Computed values

formula; space group; theory; result
MnO/CaO/Mo(100) under 1.2% compressive strain; -; PBE+U; "work function 2.55 eV; ordering energy 18.2 meV; film's stress -9.16 N/m; work of separation 1.53 J/m²"
ordered Sr0.5Ca0.5O; R-3m; r2SCAN meta-GGA; "density 4.30 g/cm³; energy above competing phases 28 meV/atom; cohesive energy 5.46 eV/atom"
Tl3BS3; R3m; r2SCAN+rVV10; "density 6.75 g/cm³; energy above competing phases 32 meV/atom; cohesive energy 3.71 eV/atom"
ordered CsI0.25Br0.75; P4/mmm; an optimally tuned hybrid (PBE-based, with a spin-orbit correction); calculated excess of the least direct gap over the band gap, by the optimally tuned hybrid 0.00 eV
SiO2: α-quartz with 1 Al, 1 C and 3 H added, and 2 Si removed, in charge state −1, structure 3092d3; -; PBEsol; energy from the start 0.58 eV
KIO3; P1; r2SCAN meta-GGA; "hole self-trapping energy 0.33 eV; depth of the self-trapped hole's level 1.87 eV"
AcMg2Pd2; P4/nmm; r2SCAN meta-GGA; volume 22.8 Å³ per atom
PdSiI4; I-4; HSE06 hybrid DFT; calculated band gap 1.76 eV